DFT results

Compound; Space group; Functional; Result
Li2DyIO6; R-3; r2SCAN shifted to the HSE06 gap; "refractive index perpendicular to the c axis at 589 nm 1.83; index of refraction for c-polarized light (589 nm) 1.86"
monoclinic Li3PaSe4; P2/c, monoclinic; r2SCAN shifted to the HSE06 gap; "refractive index na at 589 nm 2.83; index of refraction for b-polarized light (589 nm) 2.95; refractive index at 589 nm normal to the ab plane 3.02"
rhombohedral B2HfO6Sn; R-3, rhombohedral; r2SCAN shifted to the HSE06 gap; "refractive index perpendicular to the c axis at 589 nm 2.07; index of refraction for c-polarized light (589 nm) 1.99"
ThSn2O6; C2/m; r2SCAN shifted to the HSE06 gap; "n(589 nm) at 22° from the a axis 1.91; index of refraction at 589 nm for light polarized 53° from the c-axis 1.93; index of refraction for b-polarized light (589 nm) 1.94"